Compound  Space group  System  Method  Remark  Highest thermodynamically stable charge state [e]
cristobalite-like GeSe2  I-42d  Ti incorporated on the Ge sublattice  HSE06  a further charge may be stable; this method missed its lab check  0.00